First-principles data

| formula | symmetry | system | method | remark | result | expt. |
|---|---|---|---|---|---|---|
| rhombohedral Sb2 Se1 Te2 | R3m, rhombohedral | 2D slab, 2 monolayers | PBE+D3(BJ) | - | cleavage energy Ecl 0.50 J/m2 | - |
| rhombohedral ordered In0.5Al0.5Sb | R3m, rhombohedral | (11-20) surface plane, film thickness 6.7 Å | DFT-LDA | doubtful: it includes the strain energy of another functional's geometry | E_surf 0.62 J/m2 | - |
| CoCu | P-6m2 | - | r2SCAN meta-GGA | - | DOS within ~0.2 eV of EF 0.526 states/eV per atom; mean Fermi speed 5.216 10⁵ m/s; spin polarisation near the Fermi level -45.08 %; largest atomic spin magnetic moment 1.944 μ_B | - |
| triclinic Mo1 Re1 S2 Se2 | P1, triclinic | neutral selenium vacancy (VSe) (site 4 of 4), 24 atoms per supercell, pure elements as reference | rev-vdW-DF2 | doubtful: it includes the strain energy of another functional's geometry | E_f 1.39 eV | - |
| tetragonal Al1 Mn1 | P4/mmm, tetragonal | (1 1 0) surface plane, film thickness 3.9 Å | PET-OMat-S (machine-learned potential) | - | E_surf 1.79 J/m2 | - |
| rhombohedral Cd1 Cl2 | R-3m, rhombohedral | 2D slab, 2 monolayers | PBE+D3(BJ) | - | cleavage energy Ecl 0.20 J/m2 | - |
| TiHfCN | R-3m | - | DFT (PBE) | - | DOS within ~0.4 eV of EF 0.304 states/eV per atom | - |
| trigonal Li1 S2 Sc1 | P3m1, trigonal | - | AM05 | - | calculated maximum bandgap in the neighbourhood of the Fermi energy 0.684 eV; calculated HOMO-LUMO energy gap ΔEHL 0.684 eV | - |
| trigonal Pb2 S2 Sn1 Te1 | P3m1, trigonal | - | HSE06 hybrid DFT | - | calculated maximum bandgap in the neighbourhood of the Fermi energy 0.673 eV; calculated HOMO-LUMO energy gap ΔEHL 0.673 eV | - |
| rutile TiO2 | P42/mnm | (100) surface, 11.5 Å film | optB86b-vdW | - | E_vac − E_CBM 5.72 eV | TiO2 (rutile, P42/mnm): electron affinity 4 eV (single crystal, vacuum-reduced n-type, derived using Au work function 4.9 eV, Au Schottky barrier height) |
| orthorhombic ordered In0.5Ga0.5S | Pmn21, orthorhombic | neutral sulfur vacancy (VS) (next to 3 In), 32-site supercell | HSE06@PBE | doubtful | calculated maximum bandgap in the neighbourhood of the Fermi energy 1.203 eV; calculated HOMO-LUMO energy gap ΔEHL 1.203 eV | - |
| rhombohedral ordered Sn0.5Ge0.5Se0.5Te0.5 | R3m, rhombohedral | (0 1 0) surface plane, film thickness 8.4 Å | HSE06 hybrid DFT | - | E_vac − E_VBM 4.86 eV | - |